Simulation summary

At the r2SCAN + T-matrix and Boltzmann transport level, interstitial Mg in monoclinic HfO2 [P21/c] (charge +2, no free-carrier scattering, 1e20 defects/cm³, averaged over directions) (remark: this method missed its lab check on dopants that give free carriers; the defect's scattering is probably a little low; the host's anharmonic force constants fit less well than usual) shows a lattice thermal conductivity suppression (1 − κ<sub>L</sub>/κ<sub>L</sub>,0) at 300 K of 18 % and a defect-induced thermal resistivity at 300 K of 17 m K/kW.
According to r2SCAN + T-matrix and Boltzmann transport, a fluorine interstitial (F<sub>i</sub>) in zinc-blende aluminium phosphide [F-43m] (net charge -1 per defect, number density 1 x 10^20/cm^3, scattering by free charge carriers excluded) (remark: this method missed its lab check on dopants that give free carriers; the defect's scattering is probably a little low; rough, as an atom is too loosely held to be harmonic) has a lattice thermal conductivity suppression (1 − κ<sub>L</sub>/κ<sub>L</sub>,0) at 300 K of 57 % and a defect-induced thermal resistivity at 300 K of 12 m K/kW.
According to r2SCAN + T-matrix and Boltzmann transport, interstitial W in BN [F-43m] (neutral, 1e20 defects/cm³) (remark: this method missed its lab check) has a lattice thermal conductivity suppression (1 − κ<sub>L</sub>/κ<sub>L</sub>,0) at 300 K of 82 % and a defect-induced thermal resistivity at 300 K of 5.6 m K/kW.
At the HSE06 (partly with r2SCAN force constants) + T-matrix and Boltzmann transport level, yttrium replacing silicon (YSi) in 3C-silicon carbide (1 × 10^20 defects per cm^3, each with charge +1 and 2 unpaired electrons, no phonon scattering by free carriers) (remark: the same calculation in r2SCAN missed its lab check on dopants that give free carriers; the defect's scattering is probably a little low; leaves out scattering by the defect's spin or reorientation; may not be converged in the phonon mesh; from a small supercell, whose images affect the defect strongly) shows a lattice thermal conductivity suppression (1 − κ<sub>L</sub>/κ<sub>L</sub>,0) at 300 K of 68 % and a defect-induced thermal resistivity at 300 K of 4.0 m K/kW.
At the r2SCAN + T-matrix and Boltzmann transport level, Fe on In's site in bixbyite In2O3 [Ia-3] (S6-symmetric In site, charge +1, 4 unpaired electrons, no free-carrier scattering, 1e20 defects/cm³) (remark: this method missed its lab check on dopants that give free carriers; the defect's scattering is probably a little low; leaves out scattering by the defect's spin or reorientation; the change in the bonds probably reaches beyond the atoms calculated) shows a lattice thermal conductivity suppression (1 − κ<sub>L</sub>/κ<sub>L</sub>,0) at 300 K of 10 % and a defect-induced thermal resistivity at 300 K of 8.5 m K/kW.
At the HSE06 (partly with r2SCAN force constants) + T-matrix and Boltzmann transport level, arsenic replacing oxygen (AsO) in tetragonal rutile stannic oxide (charge state +3, off-site As (interstitial–vacancy-like), free-carrier scattering neglected, defect concentration 1×10²⁰ cm⁻³, directionally averaged) (remark: the same calculation in r2SCAN missed its lab check on dopants that give free carriers; the defect's scattering is probably a little low) shows a lattice thermal conductivity suppression (1 − κ<sub>L</sub>/κ<sub>L</sub>,0) at 300 K of 54 % and a defect-induced thermal resistivity at 300 K of 24 m K/kW.
According to HSE06 (partly with r2SCAN force constants) + T-matrix and Boltzmann transport, interstitial P in zinc-blende GaAs [F-43m] (charge -1, no free-carrier scattering, 1e20 defects/cm³) (remark: the same calculation in r2SCAN missed its lab check on dopants that give free carriers; the defect's scattering is probably a little low; from a small supercell, whose images affect the defect strongly) has a lattice thermal conductivity suppression (1 − κ<sub>L</sub>/κ<sub>L</sub>,0) at 300 K of 56 % and a defect-induced thermal resistivity at 300 K of 28 m K/kW.
At the HSE06 (partly with r2SCAN force constants) + T-matrix and Boltzmann transport level, carbon replacing oxygen (CO) in wurtzite zinc(II) oxide [P6<sub>3</sub>mc] (q = +3, S = 1/2, C displaced into an interstitial-vacancy-like configuration, defect density 1e20 cm⁻³, without electron-phonon scattering, isotropic average) (remark: the same calculation in r2SCAN missed its lab check on dopants that give free carriers; the defect's scattering is probably a little low; leaves out scattering by the defect's spin or reorientation; rough, as an atom is too loosely held to be harmonic) shows a lattice thermal conductivity suppression (1 − κ<sub>L</sub>/κ<sub>L</sub>,0) at 300 K of 74 % and a defect-induced thermal resistivity at 300 K of 53 m K/kW.
According to HSE06 (partly with r2SCAN force constants) + T-matrix and Boltzmann transport, an iron interstitial (Fe<sub>i</sub>) in zinc-blende ZnSe (1 × 10^20 defects per cm^3, each with charge +1 and 3 unpaired electrons, no phonon scattering by free carriers) (remark: the same calculation in r2SCAN missed its lab check on dopants that give free carriers; the defect's scattering is probably a little low; leaves out scattering by the defect's spin or reorientation) has a lattice thermal conductivity suppression (1 − κ<sub>L</sub>/κ<sub>L</sub>,0) at 300 K of 22 % and a defect-induced thermal resistivity at 300 K of 16 m K/kW.
At the r2SCAN + T-matrix and Boltzmann transport level, Ce on In's site in ZnInGaO4 [R3m] (ordered model, charge +1, no free-carrier scattering, 1e20 defects/cm³, averaged over directions) (remark: this method missed its lab check on dopants that give free carriers; the defect's scattering is probably a little low; the real, disordered material conducts heat much less well; probably a little high, from the phonon mesh) shows a lattice thermal conductivity suppression (1 − κ<sub>L</sub>/κ<sub>L</sub>,0) at 300 K of 7.8 % and a defect-induced thermal resistivity at 300 K of 3.5 m K/kW.
According to HSE06 (partly with r2SCAN force constants) + T-matrix and Boltzmann transport, interstitial H in monoclinic ZrO2 [P21/c] (charge +1, no free-carrier scattering, 1e20 defects/cm³, averaged over directions) (remark: the same calculation in r2SCAN missed its lab check on dopants that give free carriers; the defect's scattering is probably a little low; the host's anharmonic force constants fit less well than usual) has a lattice thermal conductivity suppression (1 − κ<sub>L</sub>/κ<sub>L</sub>,0) at 300 K of 3.7 % and a defect-induced thermal resistivity at 300 K of 3.6 m K/kW.